Calculated properties

| Compound | Space group | Functional | Result |
|---|---|---|---|
| Ag7Cu2 | I4/mmm | r2SCAN | nearest neighbours (Cu–Ag) 2.68 Å; nearest neighbours (Ag–Ag) 2.90 Å |
| Mo4W2VNb2 | C2/m | r2SCAN | nearest neighbours (Mo–Mo) 2.69 Å; nearest neighbours (Nb–V) 2.71 Å; nearest neighbours (W–Mo) 2.72 Å |